near-interface oxygen vacancy in a-HfO2/a-InGaZn4O7, z = 6.6 Å into a-InGaZn4O7 (z = 0 at interface 2), bonding neighbors: 1 Ga, 1 In, 2 Zn | HISS (remark: one site in one model; one charge is only metastable; the glass itself may hold the carrier; a lower structure may be missing; the same calculation in HSE06 missed its lab check) | +2/+1 CTL referenced to the VBM of amorphous InGaZn4O7 3.73 eV